First-principles data

[DFT-PBEsol] PbMg4SeTe4 (space group I4/mmm), at p = 6 GPa: frequency of the lowest Γ-point optical mode (negative values denote imaginary frequencies) = 30.64 1/cm
[PET-OMat-S (machine-learned potential)] Zr2TiAu (space group P4/mmm), (100) plane strained biaxially by -1.6%: frequency of the lowest Γ-point optical mode (negative values denote imaginary frequencies) = 88.48 1/cm
[DFT-PBEsol] RbNaHgF6 (space group P312) (remark: doubtful: two programs disagree under PBEsol): frequency of the lowest Γ-point optical mode (negative values denote imaginary frequencies) = 44.63 1/cm
[MACE-MPA-0 (machine-learned potential)] TaAu (space group Cmme), at 20 GPa (remark: doubtful: it relaxed to a cell whose proportions differ from the given one's by over 8%): frequency of the lowest Γ-point optical mode (negative values denote imaginary frequencies) = 61.93 1/cm
[DFT-r2SCAN] Heusler Co2MnSb (space group Fm-3m), at p = 1.5 GPa: frequency of the lowest Γ-point optical mode (negative values denote imaginary frequencies) = 202.2 1/cm
[PET-MAD-S 1.6 (machine-learned potential)] tantalum heminitride (space group P63/mmc), using the Mo2N cell parameters: frequency of the lowest Γ-point optical mode (negative values denote imaginary frequencies) = 34.29 1/cm
[DFT-HSE06] ZnSiN2 (space group I-42d): frequency of the lowest Γ-point optical mode (negative values denote imaginary frequencies) = 188.3 1/cm
[DFT-r2SCAN] Sr4AsBiO (space group I4mm), on the lattice of Sr4SbBiO: frequency of the lowest Γ-point optical mode (negative values denote imaginary frequencies) = 58.69 1/cm, average electronic part of the relative permittivity = 7.389, long-wavelength refractive index n∞ averaged over polarisation directions = 2.718
[DFT-r2SCAN] ScNiAs (space group F-43m), (001) plane strained biaxially by -0.5%: frequency of the lowest Γ-point optical mode (negative values denote imaginary frequencies) = 209.3 1/cm, mean phonon thermal conductivity κph at a temperature of 300 K = 15.64 W m-1 K-1, phonon thermal conductivity κph in the plane normal to c at 300 K = 15.79 W m-1 K-1, phonon thermal conductivity along the c-axis at 300 K = 15.33 W m-1 K-1, orientation-averaged phonon thermal conductivity at 300 K for isotopically pure material = 16.14 W m-1 K-1
[DFT-PBEsol] SrPdF6 (space group Fm-3m): frequency of the lowest Γ-point optical mode (negative values denote imaginary frequencies) = -38.46 1/cm, average electronic part of the relative permittivity = 2.272, long-wavelength refractive index n∞ averaged over polarisation directions = 1.507, optical anisotropy Δn (ne − no) = 0.000
[DFT-r2SCAN] La2Ag3AuSi4 (space group C222), at p = 1.5 GPa: frequency of the lowest Γ-point optical mode (negative values denote imaginary frequencies) = 73.51 1/cm
[PET-OMat-S (machine-learned potential)] PdAuZn (space group Cm), -1.5% biaxial strain in the (001) plane: frequency of the lowest Γ-point optical mode (negative values denote imaginary frequencies) = 68.84 1/cm
[BLYP] antifluorite magnesium methanide, (001) plane strained biaxially by +3%: frequency of the lowest Γ-point optical mode (negative values denote imaginary frequencies) = 319.3 1/cm
[DFT-PBEsol] Co2NiSn4 (space group R-3m): frequency of the lowest Γ-point optical mode (negative values denote imaginary frequencies) = 96.55 1/cm
[DFT-r2SCAN] Zn4Ag3 (space group I4/mmm): frequency of the lowest Γ-point optical mode (negative values denote imaginary frequencies) = 50.98 1/cm
[DFT-r2SCAN] Ti4Ga3 (space group P6/mmm): frequency of the lowest Γ-point optical mode (negative values denote imaginary frequencies) = 130.2 1/cm
[DFT-r2SCAN] YInAl2N4 (space group I-4), (001) plane strained biaxially by +4.5%: frequency of the lowest Γ-point optical mode (negative values denote imaginary frequencies) = 170.5 1/cm
[DFT-r2SCAN] InGa5Sb5As (space group P3m1): frequency of the lowest Γ-point optical mode (negative values denote imaginary frequencies) = 28.69 1/cm, mean phonon thermal conductivity κph at a temperature of 300 K = 12.26 W m-1 K-1, phonon thermal conductivity κph in the plane normal to c at 300 K = 14.26 W m-1 K-1, orientation-averaged phonon thermal conductivity at 300 K for isotopically pure material = 12.43 W m-1 K-1
[DFT-r2SCAN] aluminium tetraoxycarbide (space group Cmc21), +1% strain applied along the [010] axis: frequency of the lowest Γ-point optical mode (negative values denote imaginary frequencies) = 157.5 1/cm, average electronic part of the relative permittivity = 3.138, long-wavelength refractive index n∞ averaged over polarisation directions = 1.771 [observed: unstrained Al4CO4 (orthorhombic): refractive index = 1.985 (at 589 nm, least principal value)]
[DFT-r2SCAN] ZnHg4Se5 (space group I-4m2): frequency of the lowest Γ-point optical mode (negative values denote imaginary frequencies) = 11.17 1/cm
[DFT-PBEsol] niobium(IV) carbide (space group Cmcm): frequency of the lowest Γ-point optical mode (negative values denote imaginary frequencies) = 180.6 1/cm
[DFT-PBEsol] K2NaTa3O9 (space group P-3m1): frequency of the lowest Γ-point optical mode (negative values denote imaginary frequencies) = 28.08 1/cm, average electronic part of the relative permittivity = 5.370, long-wavelength refractive index n∞ averaged over polarisation directions = 2.317, optical anisotropy Δn (ne − no) = -0.001
[DFT-PBEsol] La4O4TeS (space group Cmmm), +1.6% biaxial (100) strain at constant perpendicular cell length: frequency of the lowest Γ-point optical mode (negative values denote imaginary frequencies) = 25.11 1/cm, average electronic part of the relative permittivity = 6.341, long-wavelength refractive index n∞ averaged over polarisation directions = 2.518
[DFT-r2SCAN] ordered CdSe0.5Te0.5 (space group I-42d): frequency of the lowest Γ-point optical mode (negative values denote imaginary frequencies) = 38.51 1/cm, mean phonon thermal conductivity κph at a temperature of 300 K = 4.736 W m-1 K-1, phonon thermal conductivity κph in the plane normal to c at 300 K = 4.657 W m-1 K-1, phonon thermal conductivity along the c-axis at 300 K = 4.893 W m-1 K-1, orientation-averaged phonon thermal conductivity at 300 K for isotopically pure material = 4.784 W m-1 K-1